DFT results

Q: What does PBEsol give for Hf2N (P42/mnm) (on the lattice of Ti2N)?
A: The average distance from each atom to its closest neighbor is 2.032 angstrom and the mean distance between the hafnium site and the 3 closest atoms is 2.062 angstrom.

Task: estimate the PBEsol result for PZT 50/50 (Pb2ZrTiO6) (P4mm, no. 99) ((100) plane strained biaxially by -3%, remaining dimensions unchanged).
Answer: average distance from each atom to its closest neighbor 2.025 angstrom, d_min(Zr–first shell) 1.972 angstrom and maximum first-shell bond length around zirconium 2.164 angstrom

Task: estimate the r²SCAN result for a sheet of Ga2TeSe (+2% uniaxial strain in its plane, at right angles to a shortest lattice vector, other dimensions held).
Answer: average distance from each atom to its closest neighbor 2.509 angstrom, thickness between the outermost atoms 4.809 angstrom, d_min(Te–first shell) 2.636 angstrom and maximum first-shell bond length around tellurium 2.646 angstrom

Q: What does PBEsol give for PbSi2 (I4/mmm, no. 139) (at the lattice parameters of SnSi2)?
A: The average distance from each atom to its closest neighbor is 2.655 angstrom and the mean distance between the lead site and the 14 closest atoms is 3.184 angstrom.

Task: estimate the PBE result for InGa7P5As3 (Cm, no. 8) (under uniaxial strain of +2% in the [010] direction, other dimensions fixed).
Answer: average distance from each atom to its closest neighbor 2.423 angstrom, d_min(As–first shell) 2.483 angstrom and maximum first-shell bond length around arsenic 2.514 angstrom

Q: What does PBEsol give for a sheet of ordered W0.5Mo0.5Se2?
A: The average distance from each atom to its closest neighbor is 2.520 angstrom, the thickness between the outermost atoms is 3.339 angstrom, the lattice constant a is 3.272 angstrom, the unit-cell parameter b is 5.667 angstrom and the mean distance between the selenium site and the 3 closest atoms is 2.521 angstrom.

Task: estimate the PBEsol result for magnesium metagermanate (MgGeO3) (R32, no. 155) ((0001) plane strained biaxially by +2.4%, remaining dimensions unchanged).
Answer: average distance from each atom to its closest neighbor 1.960 angstrom, d_min(Mg–first shell) 2.017 angstrom and maximum first-shell bond length around magnesium 2.234 angstrom

Task: estimate the PBEsol result for rutile vanadium dioxide (at the lattice parameters of TiO2).
Answer: average distance from each atom to its closest neighbor 1.947 angstrom and mean distance between the vanadium site and the 6 closest atoms 1.953 angstrom

Q: What does r²SCAN give for Ba2TiSnO6 (P4/mmm, no. 123) ((110) plane strained biaxially by +2%, remaining dimensions unchanged)?
A: The average distance from each atom to its closest neighbor is 2.202 angstrom, the d_min(Ti–first shell) is 1.977 angstrom and the maximum first-shell bond length around titanium is 2.080 angstrom.

Task: estimate the PBE result for SrGa2Zn2 (Imm2, no. 44) (remark: doubtful).
Answer: average distance from each atom to its closest neighbor 2.740 angstrom

Task: estimate the PBE result for silicon-XII ((0001) plane strained biaxially by +2%, remaining dimensions unchanged).
Answer: average distance from each atom to its closest neighbor 2.385 angstrom, d_min(Si–first shell) 2.372 angstrom and maximum first-shell bond length around silicon 2.431 angstrom

Q: What does PBEsol give for Ti2PtNiSn2 (R3m) (on the lattice of Zr2PtNiSn2)?
A: The average distance from each atom to its closest neighbor is 2.647 angstrom and the mean first-shell distance ⟨R⟩ for the Ti site is 2.846 angstrom.